Computed values

[PBE0 with 20% exact exchange] CuOSeY (No. 99), share: 20: PBE0 band gap with 20% exact exchange = 2.07 eV [experiment: CuOSeY (tetragonal, P4/nmm): optical gap 2.58 eV (powder, direct, diffuse reflection)]